Calculated properties

At the r²SCAN level, triclinic Ir₂Cu₂Zn₃ (#2) shows a theoretical band gap with spin-orbit coupling of 0.00 eV.